Calculated properties

| Formula | Space group | Method | Calculated optical bandgap mismatch relative to a target of 3.9 eV [eV] |
|---|---|---|---|
| K2CaSnO4 | C2/m | derived from G0W0 with the Bethe-Salpeter equation (from r2SCAN) | 0.28 |